clean Ru(0001), reaction C4H9S* → C4H8 + SH* at a full inhibitor layer of butanethiol (bound by BuSH → C4H9S* + ½ H2; 5.7 per nm²), supercell area of 1.57 nm² / transition-state theory on r2SCAN+rVV10 (remark: this method missed its lab check on layers' densities and losses; a lower path may exist; the product isn't quite the equation's; with estimated vibrations) / log10 of the rate constant of the reverse reaction in s⁻¹ at 250 °C 3.4
amorphous HfO₂ with 6.7×10¹⁴ OH/cm², reaction MoF6 → MoF5* + F* (with one of the surface's O pulled off it and onto the Mo in the product's settled form), 1.19 nm² supercell, gas pressure 10 Pa / transition-state theory on rev-vdW-DF2//r2SCAN+rVV10 (remark: this method missed its lab check on sticking probabilities; a higher saddle may lie on the way; one patch of a glass that a learned potential made; other bonds change too) / log10 of the rate constant of the reverse reaction in s⁻¹ at 250 °C 0.7 / log10 of the reaction probability at 250 °C 0.0
bare Mo(110), reaction [C8H17S]* + MoCl5 → Cl* + [C8H17S]MoCl4* at a full inhibitor layer of 1-octanethiol (bound by OctSH → C8H17S* + ½ H2; 5.9 per nm²), less one molecule per cell,, 1.54 nm² cell, gas at 10 Pa / transition-state theory on rev-vdW-DF2//r2SCAN+rVV10 (remark: not checked against measurements; each molecule is taken to wait as the bound ion; from a constrained structure, not a true saddle; the rate leaves out the wait in a deeper state, so may be far too fast; the reference layer relaxed to a lower form; the top may be a constrained point on the way into the layer; with estimated vibrations) / log10 of the rate constant of the reverse reaction in s⁻¹ at 400 °C -14.4 / log10 of the reaction probability at 400 °C -5.9
bare TiN(100), reaction [C2H3O2]* + MoOCl4 → Cl* + [C2H3O2]MoOCl3* at a full inhibitor layer of acetic acid (bound by AcOH → C2H3O2* + ½ H2; 5.6 per nm²), 1.78 nm² cell, gas at 10 Pa / transition-state theory on r2SCAN+rVV10 (remark: not checked against measurements; an unconfirmed saddle; each molecule is taken to wait as the bound ion; with estimated vibrations) / log10 of the rate constant of the reverse reaction in s⁻¹ at 400 °C 0.3